DFT results

Q: What does r2SCAN meta-GGA give for CdMg₃S₃Se in No. 8 (remark: without LO-TO splitting)?
A: The highest phonon wavenumber at q = 0 (without LO–TO splitting) is 342 cm⁻¹.

Task: estimate the GGA-PBEsol result for BeBi₄CdGe₂ in No. 82 (remark: without LO-TO splitting).
Answer: highest phonon wavenumber at q = 0 (without LO–TO splitting) 409 cm⁻¹

Q: What does PET-OMAD-S (machine-learned potential) give for VPtGa in F-43m (remark: without LO-TO splitting)?
A: The highest phonon wavenumber at q = 0 (without LO–TO splitting) is 234 cm⁻¹.

Q: What does r2SCAN meta-GGA give for Al₅InN₃P₃ in No. 156 (remark: without LO-TO splitting)?
A: The highest phonon wavenumber at q = 0 (without LO–TO splitting) is 750 cm⁻¹.